First-principles data

The reaction [CHO2]* + Hf(NMe2)4 → NMe2* + [CHO2]Hf(NMe2)3* (Hf(NMe2)4 = tetrakis(dimethylamido)hafnium) at a full inhibitor layer of HCOOH (bound by HCOOH + OH* → CHO2* + H2O; 6.7 per nm²), less one molecule per cell, on amorphous HfO2 surface with an OH density of 6.7 nm⁻² (1.19 nm² surface unit cell, gas-phase pressure of 10 Pa) was studied in transition-state theory on r2SCAN+rVV10 (remark: not checked against measurements; from a constrained structure, not a true saddle; one patch of a glass that a learned potential made; with estimated vibrations), where its log10 of the prefactor of the reaction from the adsorbed state in s⁻¹ at 250 °C equals 13.1 and its log10 of the rate constant from the adsorbed state in s⁻¹ at 250 °C equals 13.0.
The reaction TiCl4 → TiCl3* + Cl* at a full inhibitor layer of acetylacetone (enol) (bound by Hacac → C5H7O2* + ½ H2; 3.4 per nm²), less one molecule per cell, on TiN(100) (clean surface) (1.78 nm² surface unit cell, gas-phase pressure of 10 Pa) was studied in transition-state theory on r2SCAN+rVV10 (remark: not checked against measurements; from a constrained structure, not a true saddle; the adsorbed precursor is ionized, so this holds only at about one per cell; the rate leaves out the wait in a deeper state, so may be far too fast; the top may be a constrained point on the way into the layer; with estimated vibrations), where its log10 of the prefactor of the reaction from the adsorbed state in s⁻¹ at 250 °C equals 11.5 and its log10 of the rate constant from the adsorbed state in s⁻¹ at 250 °C equals 13.0.
The reaction [C4H9S]* + Ru(acac)3 → acac* + [C4H9S]Ru(acac)2 (Ru(acac)3 = tris(acetylacetonato)ruthenium) at a full inhibitor layer of butanethiol (bound by BuSH → C4H9S* + ½ H2; 5.7 per nm²) on clean Ru(0001) (1.57 nm² surface unit cell, gas-phase pressure of 10 Pa) was studied in transition-state theory on r2SCAN+rVV10 (remark: not checked against measurements; a surface atom is drawn up, over an unknown barrier; an inhibitor lifts off the surface, over an unknown barrier; from a constrained structure, not a true saddle; includes a rearrangement of the surface; its electronic state is in doubt; the top may be a constrained point on the way into the layer; with estimated vibrations), where its log10 of the prefactor of the reaction from the adsorbed state in s⁻¹ at 250 °C equals 8.6 and its log10 of the rate constant from the adsorbed state in s⁻¹ at 250 °C equals -62.1.
The reaction Hf(NMe2)4 → C8H23HfN4* + H* (by C-H scission; Hf(NMe2)4 = tetrakis(dimethylamido)hafnium) at a full inhibitor layer of aniline (bound by aniline → C6H6N* + ½ H2; 3.4 per nm²) on uncovered WC(0001) terminated by W (0.88 nm² surface unit cell, gas-phase pressure of 10 Pa) was studied in transition-state theory on r2SCAN+rVV10 (remark: not checked against measurements; crowded by its periodic images; from a constrained structure, not a true saddle; the layer has a lower form; with estimated vibrations), where its log10 of the prefactor of the reaction from the adsorbed state in s⁻¹ at 250 °C equals 8.3 and its log10 of the rate constant from the adsorbed state in s⁻¹ at 250 °C equals -11.5.
The reaction [C6H6N]* + Si2Cl6 → Cl* + [C6H6N]Si(SiCl3)Cl2 at a full inhibitor layer of aniline (bound by aniline → C6H6N* + ½ H2; 5.4 per nm²), less one molecule per cell, on clean Cu(111) (1.48 nm² surface unit cell, gas-phase pressure of 10 Pa) was studied in transition-state theory on r2SCAN+rVV10 (remark: not checked against measurements; a higher saddle may lie on the way; a lower path may exist; from a constrained structure, not a true saddle; the top may be a constrained point on the way into the layer; with estimated vibrations), where its log10 of the prefactor of the reaction from the adsorbed state in s⁻¹ at 400 °C equals 13.0 and its log10 of the rate constant from the adsorbed state in s⁻¹ at 400 °C equals -7.2.
Within transition-state theory on r2SCAN+rVV10, the reaction O-H* + Ru(EtCp)2 → O-Ru(EtCp)* + EtCpH (Ru(EtCp)2 = bis(ethylcyclopentadienyl)ruthenium) at a full inhibitor layer of (dimethylamino)dimethyl(octyl)silane (bound by SiMe2(nOct)(NMe2) + H* → SiC10H23* + C2H7N; 2.8 per nm²) on amorphous SiO2 surface with an OH density of 4.1 nm⁻² (1.45 nm² surface unit cell, gas-phase pressure of 10 Pa) (remark: not checked against measurements; from a constrained structure, not a true saddle; one patch of a glass that a learned potential made; the slab has a lower form; with estimated vibrations) is found to have a log10 of the prefactor of the reaction from the adsorbed state in s⁻¹ at 250 °C of 11.1 and a log10 of the rate constant from the adsorbed state in s⁻¹ at 250 °C of -63.1.
Within transition-state theory on r2SCAN+rVV10, the reaction MoF6 → MoF4* + F* + F* at a full inhibitor layer of ethanol (bound by EtOH → C2H5O* + ½ H2; 5.9 per nm²), less one molecule per cell, on clean Mo(110) (1.54 nm² surface unit cell, gas-phase pressure of 10 Pa) (remark: not checked against measurements; the inhibitors move aside, over an unknown barrier; the reference layer relaxed to a lower form; with estimated vibrations) is found to have a log10 of the prefactor of the reaction from the adsorbed state in s⁻¹ at 400 °C of 13.2 and a log10 of the rate constant from the adsorbed state in s⁻¹ at 400 °C of 6.7.
Within transition-state theory on r2SCAN+rVV10, the reaction Mo(cht)(CO)3 → Mo(cht)(CO)2* + CO* (Mo(cht)(CO)3 = tricarbonyl(cycloheptatriene)molybdenum) at a full inhibitor layer of ethanol (bound by EtOH → C2H5O* + ½ H2; 6.7 per nm²) on bare W(110) (1.48 nm² cell, gas at 10 Pa) (remark: not checked against measurements; a higher saddle may lie on the way; from a constrained structure, not a true saddle; other bonds change too; the inhibitors move aside, over an unknown barrier; the top is only an upper limit; the top may be a constrained point on the way into the layer; with estimated vibrations) is found to have a log10 of the prefactor of the reaction from the adsorbed state in s⁻¹ at 250 °C of 9.4 and a log10 of the rate constant from the adsorbed state in s⁻¹ at 250 °C of -20.0.
Within transition-state theory on r2SCAN+rVV10, the reaction O-H* + MoCl5 → O-MoCl4* + HCl at a full inhibitor layer of pinacolborane (bound by HBpin + H* → BC6H12O2* + H2; 2.7 per nm²), less one molecule per cell, on amorphous Al2O3 surface with an OH density of 7.2 nm⁻² (1.11 nm² surface unit cell, gas-phase pressure of 10 Pa) (remark: not checked against measurements; one patch of a glass that a learned potential made; the slab has a lower form; with estimated vibrations) is found to have a log10 of the prefactor of the reaction from the adsorbed state in s⁻¹ at 400 °C of 13.2 and a log10 of the rate constant from the adsorbed state in s⁻¹ at 400 °C of 4.9.
The reaction Ru(dmbd)(CO)2* + H2 → Ru(dmbd)(CO)(H2)* + CO on wurtzite CoO(0001) with 5.7 bridging OH per nm² (a model of cobalt's native oxide), carrying the product of Ru(dmbd)(CO)3 → Ru(dmbd)(CO)2* + CO (1.40 nm² surface unit cell, gas-phase pressure of 10 Pa) was studied in transition-state theory on r2SCAN+rVV10 (remark: not checked against measurements; a higher saddle may lie on the way; a lower path may exist; other bonds change too; the ligand could probably leave far faster unaided; with estimated vibrations), where its log10 of the prefactor of the reaction from the adsorbed state in s⁻¹ at 250 °C equals 13.2 and its log10 of the rate constant from the adsorbed state in s⁻¹ at 250 °C equals -0.5.
Within transition-state theory on r2SCAN+rVV10, the reaction HfCp2Cl2 → C10H9Cl2Hf* + H* (by C-H scission, with the H going to the surface's N; HfCp2Cl2 = dichlorobis(cyclopentadienyl)hafnium) on clean distorted cubic-phase TaN(100) (1.54 nm² surface unit cell, gas-phase pressure of 10 Pa) (remark: this method missed its lab check on sticking probabilities; a structure isn't fully relaxed; its electronic state is in doubt; the ideal slab's distortion is peculiar to this cell; with estimated vibrations) is found to have a log10 of the prefactor of the reaction from the adsorbed state in s⁻¹ at 250 °C of 12.6 and a log10 of the rate constant from the adsorbed state in s⁻¹ at 250 °C of 6.4.